Simulation summary

compound & system & functional & remark & result \\
\hline
initially bare CoSi2(111), ending in a Si-Co-Si trilayer, after adsorbing 12.8 F per nm² & reaction F(g) → F(surface), 1.10 nm² cell & RPBE//r2SCAN+rVV10 & not checked against measurements; a rebuilt layer, which a real surface needn't reach & ΔE$_{r}$ averaged over coverage from 0 to this value -4.71 eV \\
Si(100)-(2×1) slab with one H per dimer atom, after 3.4 HF molecules per nm² are adsorbed & reaction HF(g) → HF(surface, split or whole), 1.18 nm² surface cell & HSE06//r2SCAN+rVV10 & r2SCAN+rVV10 missed its lab check on metals; a rebuilt layer, which a real surface needn't reach & ΔE$_{r}$ averaged over coverage from 0 to this value -1.11 eV; mean ΔE$_{rxn}$ from 2.5 nm⁻² up to this coverage -1.26 eV \\